Calculated properties

r2SCAN+rVV10 run on shorted MIM capacitor with a wurtzite GaN(0001) layer and SrMoO3(001) electrodes (MoO2 termination), 8 cation planes thick, cubic perovskite SrMoO3 strained to fit the film, abrupt single-domain model, planes counted from the interface that the polarization points away from (remark: not checked against measurements) finished: Fermi-level density of states of cation layer 1 = 0.030 per eV per cation, Fermi-level density of states of cation layer 2 = 0.0022 per eV per cation, Fermi-level density of states of cation layer 3 = 0.00035 per eV per cation, Fermi-level density of states of cation layer 4 = 0.00011 per eV per cation, Fermi-level density of states of cation layer 5 = 0.00023 per eV per cation, Fermi-level density of states of cation layer 6 = 0.00093 per eV per cation
r2SCAN+rVV10 run on a shorted capacitor of wurtzite Zn0.67Mg0.33O (0001) between Zr-ended ZrN(111) electrodes, 8 cation planes thick, ordered alloy with zigzag chains of the rarer cation, rock-salt ZrN strained to fit the film, single domain, planes counted from the interface that the polarization points away from (remark: not checked against measurements; an interface reacted) finished: Fermi-level density of states of cation layer 1 = 0.11 per eV per cation, Fermi-level density of states of cation layer 2 = 0.0087 per eV per cation, Fermi-level density of states of cation layer 3 = 0.0021 per eV per cation, Fermi-level density of states of cation layer 4 = 0.0034 per eV per cation, Fermi-level density of states of cation layer 5 = 0.0045 per eV per cation, Fermi-level density of states of cation layer 6 = 0.0050 per eV per cation
r2SCAN+rVV10 run on short-circuited Cu(001)/PbZr0.5Ti0.5O3(001)/Cu(001) capacitor with a tetragonal P4mm film, 16 cation planes thick, ending in (Zr,Ti)O2 below and PbO above, ordered alloy, fcc Cu strained to fit the film, single domain, polarized toward the top interface, planes counted from the interface that the polarization points away from (remark: not checked against measurements) finished: Fermi-level density of states of cation layer 1 = 0.026 per eV per cation, Fermi-level density of states of cation layer 2 = 0.0058 per eV per cation, Fermi-level density of states of cation layer 3 = 0.0017 per eV per cation, Fermi-level density of states of cation layer 4 = 9.1e-05 per eV per cation, Fermi-level density of states of cation layer 5 = 5.8e-05 per eV per cation, Fermi-level density of states of cation layer 6 = 2.4e-06 per eV per cation
r2SCAN+rVV10 run on shorted Al0.86Sc0.14N thin-film capacitor (wurtzite structure, (0001) orientation) with WN(0001) electrodes terminated by tungsten, 8 cation layers, chemically ordered alloy with zigzag chains of the minority cation, NiAs-structured WN strained to fit the film, sharp single-domain model, layers numbered in the direction of the polarization (remark: not checked against measurements) finished: Fermi-level density of states of cation layer 1 = 0.016 per eV per cation, Fermi-level density of states of cation layer 2 = 0.0013 per eV per cation, Fermi-level density of states of cation layer 3 = 0.00014 per eV per cation, Fermi-level density of states of cation layer 4 = 2.6e-05 per eV per cation, Fermi-level density of states of cation layer 5 = 0.00014 per eV per cation, Fermi-level density of states of cation layer 6 = 0.00077 per eV per cation
r2SCAN+rVV10 run on a shorted capacitor of wurtzite GaN (0001) between SrO-ended SrVO3(001) electrodes, 8 cation planes thick, cubic perovskite SrVO3 strained to fit the film, abrupt single-domain model, planes counted from the interface that the polarization points away from (remark: not checked against measurements; an electrode reconstructed) finished: Fermi-level density of states of cation layer 1 = 0.085 per eV per cation, Fermi-level density of states of cation layer 2 = 0.013 per eV per cation, Fermi-level density of states of cation layer 3 = 0.0014 per eV per cation, Fermi-level density of states of cation layer 4 = 0.00052 per eV per cation, Fermi-level density of states of cation layer 5 = 0.0015 per eV per cation, Fermi-level density of states of cation layer 6 = 0.0062 per eV per cation
r2SCAN+rVV10 run on a shorted capacitor of polar (Pca21) Hf0.5Zr0.5O2 (001) between Ti-ended TiN(111) electrodes, 8 cation planes thick, ordered alloy, rock-salt TiN strained to fit the film, abrupt single-domain model, polarization counted from cubic fluorite, polarized from bottom to top, with one added O atom between cation planes 6 and 7 from the bottom, one per 79 Å², neutral cell, planes counted from the interface that the polarization points away from (remark: not checked against measurements; the film became distorted at an interface) finished: Fermi-level density of states of cation layer 1 = 0.23 per eV per cation, Fermi-level density of states of cation layer 2 = 0.013 per eV per cation, Fermi-level density of states of cation layer 3 = 0.0018 per eV per cation, Fermi-level density of states of cation layer 4 = 0.00028 per eV per cation, Fermi-level density of states of cation layer 5 = 0.0011 per eV per cation, Fermi-level density of states of cation layer 6 = 0.013 per eV per cation
r2SCAN+rVV10 run on polar Pca2_1 Hf0.5Zr0.5O2(111) slab between the (0001) faces of two ruthenium electrodes shorted together, 6 cation planes thick, ordered alloy, hcp Ru strained to fit the film, abrupt single-domain model, polarization counted from cubic fluorite, with Mo in place of the metal of the electrode's first plane at its top interface, polarized toward the top interface, planes counted from the interface that the polarization points away from (remark: not checked against measurements) finished: Fermi-level density of states of cation layer 1 = 0.090 per eV per cation, Fermi-level density of states of cation layer 2 = 0.0053 per eV per cation, Fermi-level density of states of cation layer 3 = 0.00029 per eV per cation, Fermi-level density of states of cation layer 4 = 0.00031 per eV per cation, Fermi-level density of states of cation layer 5 = 0.0072 per eV per cation, Fermi-level density of states of cation layer 6 = 0.13 per eV per cation
r2SCAN+rVV10 run on short-circuited Cr(001)/PbZr0.5Ti0.5O3(001)/Cr(001) capacitor with a tetragonal P4mm film, 17 cation planes thick, ending in (Zr,Ti)O2, ordered alloy, bcc Cr strained to fit the film, abrupt single-domain model, planes counted from the interface that the polarization points away from (remark: not checked against measurements) finished: Fermi-level density of states of cation layer 1 = 0.14 per eV per cation, Fermi-level density of states of cation layer 2 = 0.0043 per eV per cation, Fermi-level density of states of cation layer 3 = 0.0053 per eV per cation, Fermi-level density of states of cation layer 4 = 0.00013 per eV per cation, Fermi-level density of states of cation layer 5 = 0.00021 per eV per cation, Fermi-level density of states of cation layer 6 = 5.3e-06 per eV per cation
r2SCAN+rVV10 run on short-circuited Au(001)/PbTiO3(001)/Au(001) capacitor with a tetragonal P4mm film, 17 cation planes, terminated by PbO, fcc Au lattice-matched to the film, abrupt interfaces, single-domain polarization, planes counted from the negatively bound-charged (P-tail) interface (remark: not checked against measurements; the electrode is strained by up to 5.7%) finished: Fermi-level density of states of cation layer 1 = 0.11 per eV per cation, Fermi-level density of states of cation layer 2 = 0.023 per eV per cation, Fermi-level density of states of cation layer 3 = 0.0038 per eV per cation, Fermi-level density of states of cation layer 4 = 0.0011 per eV per cation, Fermi-level density of states of cation layer 5 = 0.00012 per eV per cation, Fermi-level density of states of cation layer 6 = 6.2e-05 per eV per cation
r2SCAN+rVV10 run on Pt(111)/wz-AlN(0001)/Pt(111) heterostructure under short-circuit conditions, 8 cation planes thick, fcc Pt strained to fit the film, abrupt single-domain model, with 2/3 N added for each outermost cation at its top interface, polarized away from the top interface, planes counted from the interface that the polarization points away from (remark: not checked against measurements; an electrode reconstructed) finished: Fermi-level density of states of cation layer 1 = 0.00056 per eV per cation, Fermi-level density of states of cation layer 2 = 9.8e-05 per eV per cation, Fermi-level density of states of cation layer 3 = 1.6e-05 per eV per cation, Fermi-level density of states of cation layer 4 = 1.7e-05 per eV per cation, Fermi-level density of states of cation layer 5 = 8.9e-05 per eV per cation, Fermi-level density of states of cation layer 6 = 0.00044 per eV per cation
r2SCAN+rVV10 run on polar Pca2_1 Hf0.5Zr0.5O2(001) slab between the (110) faces of two molybdenum electrodes shorted together, 8 cation planes thick, ordered alloy, bcc Mo strained to fit the film, abrupt single-domain model, polarization counted from cubic fluorite, polarized from bottom to top, with one added O atom in the top electrode, one per 79 Å², neutral cell, planes counted from the interface that the polarization points away from (remark: not checked against measurements) finished: Fermi-level density of states of cation layer 1 = 0.091 per eV per cation, Fermi-level density of states of cation layer 2 = 0.0054 per eV per cation, Fermi-level density of states of cation layer 3 = 0.00028 per eV per cation, Fermi-level density of states of cation layer 4 = 2.5e-05 per eV per cation, Fermi-level density of states of cation layer 5 = 5.6e-05 per eV per cation, Fermi-level density of states of cation layer 6 = 0.00066 per eV per cation
r2SCAN+rVV10 run on ZrN(110)/FE-Hf0.5Zr0.5O2(001) (Pca2_1)/ZrN(110) junction at zero bias (short circuit), film of 8 cation layers, ordered alloy, rock-salt ZrN strained to the film lattice, abrupt monodomain model, polarization zero in cubic fluorite, planes indexed from the interface at the tail of P (remark: not checked against measurements; the electrode is strained by up to 6.4%; an electrode reconstructed) finished: Fermi-level density of states of cation layer 1 = 0.026 per eV per cation, Fermi-level density of states of cation layer 2 = 0.0016 per eV per cation, Fermi-level density of states of cation layer 3 = 0.00015 per eV per cation, Fermi-level density of states of cation layer 4 = 3.6e-05 per eV per cation, Fermi-level density of states of cation layer 5 = 0.00015 per eV per cation, Fermi-level density of states of cation layer 6 = 0.0016 per eV per cation
r2SCAN+rVV10 run on short-circuited Fe(001)/KNbO3(001)/Fe(001) capacitor with a tetragonal P4mm film, thickness 17 cation planes, NbO2 on both faces, bcc Fe strained to fit the film, abrupt monodomain, plane 1 at the interface the polarization points away from (remark: not checked against measurements) finished: Fermi-level density of states of cation layer 1 = 0.15 per eV per cation, Fermi-level density of states of cation layer 2 = 0.0029 per eV per cation, Fermi-level density of states of cation layer 3 = 0.0080 per eV per cation, Fermi-level density of states of cation layer 4 = 0.00016 per eV per cation, Fermi-level density of states of cation layer 5 = 0.00093 per eV per cation, Fermi-level density of states of cation layer 6 = 1.7e-05 per eV per cation
r2SCAN+rVV10 run on a shorted capacitor of tetragonal (P4mm) PbZr0.5Ti0.5O3 (001) between Ru(0001) electrodes, 11 cation planes thick, ending in PbO, ordered alloy, hcp Ru strained to fit the film, single domain, planes counted from the interface that the polarization points away from (remark: not checked against measurements; an interface reacted) finished: Fermi-level density of states of cation layer 1 = 0.14 per eV per cation, Fermi-level density of states of cation layer 2 = 0.026 per eV per cation, Fermi-level density of states of cation layer 3 = 0.0043 per eV per cation, Fermi-level density of states of cation layer 4 = 0.00070 per eV per cation, Fermi-level density of states of cation layer 5 = 0.00022 per eV per cation, Fermi-level density of states of cation layer 6 = 4.6e-05 per eV per cation
r2SCAN+rVV10 run on wurtzite-type Al0.67Sc0.33N(0001) capacitor with Ti-terminated TiN(111) electrodes at zero bias, 8 cation planes thick, ordered alloy with zigzag chains of the rarer cation, rock-salt TiN strained to fit the film, abrupt single-domain model, polarized from bottom to top, with one added N atom in the layer of cation plane 4 from the bottom, one per 55 Å², neutral cell, planes counted from the interface that the polarization points away from (remark: not checked against measurements; the electrode is strained by up to 5.6%) finished: Fermi-level density of states of cation layer 1 = 0.077 per eV per cation, Fermi-level density of states of cation layer 2 = 0.0063 per eV per cation, Fermi-level density of states of cation layer 3 = 0.0039 per eV per cation, Fermi-level density of states of cation layer 4 = 0.0039 per eV per cation, Fermi-level density of states of cation layer 5 = 0.0027 per eV per cation, Fermi-level density of states of cation layer 6 = 0.0013 per eV per cation